formula & functional & result \\
\hline
R-3m Pt2Te3(0001) on Pnma GdAlO3(110) & r2SCAN+rVV10 & shortest nearest-neighbor distance across the interface 3.14 Å; interface dipole potential step ΔV 0.0714 eV \\
tin dioxide (100) covered by titanium cobalt antimonide (110) & r2SCAN+rVV10 & work of separation 2.59 J m-2; shortest nearest-neighbor distance across the interface 1.82 Å; interface dipole potential step ΔV -1.95 eV \\